compound & space group & functional & remark & result \\
\hline
Ru6Cu2IrCo6 & Cm & PET-OMat-S (machine-learned potential) & not the ground state & transverse speed of sound in a polycrystal 3.114 km/s; elastic Debye temperature 443.5 K \\
TaMoNb4W10 & Amm2 & DFT (r2SCAN) & - & density 15.68 g/cm³; mean distance to the nearest neighbour 2.765 Å; lattice constant a 6.409 Å; lattice constant b 6.411 Å; lattice constant c 12.82 Å; mean distance from Ta to its 8 nearest neighbours 2.783 Å \\